{"formula": "glassy Ge23In12S65", "xc": "r²SCAN+rVV10", "remark": "a learned potential made the glass", "density [g/cm³]": 3.249, "Young's modulus [GPa]": 22.9, "mean coordination": 2.88, "mean bond length [Å]": 2.340, "formation energy [eV/atom]": -0.375}
{"formula": "amorphous Ge25Se39Te36", "xc": "r²SCAN", "remark": "a learned potential made the glass", "static dielectric constant": 13.7}
{"formula": "glassy Ge40Te53S7", "xc": "r²SCAN with HSE06's shift", "remark": "a learned potential made the glass; this method failed a lab check: Tauc gap, between like materials", "calculated Tauc gap [eV]": 0.455}
{"formula": "amorphous Si55P30Ti15 oxide", "xc": "r²SCAN+rVV10", "remark": "a learned potential made the glass", "density [g/cm³]": 2.468, "Young's modulus [GPa]": 60.6, "mean coordination of the cations": 4.16, "mean bond length [Å]": 1.642, "formation energy [eV/atom]": -2.78}
{"formula": "amorphous La71Hf23Al6 oxide", "xc": "r²SCAN+rVV10", "remark": "a learned potential made the glass", "density [g/cm³]": 6.745, "Young's modulus [GPa]": 89.9, "mean coordination of the cations": 6.34, "mean bond length [Å]": 2.362, "formation energy [eV/atom]": -3.69}
{"formula": "glassy Al0.62Sr0.25La0.13ON0.25", "xc": "r²SCAN", "remark": "a learned potential made the glass", "static dielectric constant": 12.0}
{"formula": "glassy Zr0.63Al0.27Hf0.1O0.746N0.746", "xc": "r²SCAN+rVV10", "remark": "a learned potential made the glass", "density [g/cm³]": 5.542, "Young's modulus [GPa]": 149, "mean coordination of the cations": 5.43, "mean bond length [Å]": 2.091, "formation energy [eV/atom]": -2.51}
{"formula": "glassy Ge18Sb9Te59.9Se13.1", "xc": "HSE", "remark": "a learned potential made the glass", "calculated gap without tail states [eV]": 1.40}
{"formula": "glassy 24.2Al2O3–43.5SiO2–32.3BaO (mol%)", "xc": "r²SCAN", "remark": "a learned potential made the glass", "static dielectric constant": 8.13}
{"formula": "glassy 83.2HfO2–11.6TiO2–5.3Al2O3 (mol%)", "xc": "r²SCAN+rVV10", "remark": "a learned potential made the glass", "density [g/cm³]": 8.345, "Young's modulus [GPa]": 140, "mean coordination of the cations": 6.11, "mean bond length [Å]": 2.064, "formation energy [eV/atom]": -3.63}
{"formula": "glassy Ga19Ge5Se43S33", "xc": "r²SCAN+rVV10", "remark": "a learned potential made the glass", "density [g/cm³]": 3.697, "Young's modulus [GPa]": 19.8, "mean bond length [Å]": 2.324, "formation energy [eV/atom]": -0.286}
{"formula": "amorphous Ge30As27Sb9Te34", "xc": "r²SCAN with HSE06's shift", "remark": "a learned potential made the glass; this method failed a lab check: Tauc gap, between like materials", "calculated Tauc gap [eV]": 0.605}